Computed values

[DD-PBE0 on HSE06 geometries] AlN (aluminum nitride), Fe replacing Al, charge +1, spin 2, about C3v symmetry, nucleus: Al with 4 N at 1.89 Å, 5.01 Å from the atom with the most spin (remark: the isotropic part lacks core polarization): ²⁷Al isotropic hyperfine coupling constant = -0.86 MHz, ²⁷Al anisotropic hyperfine constant b (A∥ = a + 2b) = 0.11 MHz
[DD-PBE0 on HSE06 geometries] alpha-alumina (R-3c, no. 167), Mg replacing Al neighboring Hf replacing Al, charge -1, spin 1/2, about C3 symmetry, nucleus: Al with 6 O at 1.85 to 1.98 Å, 5.07 Å from the atom with the most spin, mean of 3 alike (remark: the isotropic part lacks core polarization): ²⁷Al isotropic hyperfine coupling constant = 2.85 MHz, ²⁷Al anisotropic hyperfine constant b (A∥ = a + 2b) = 0.28 MHz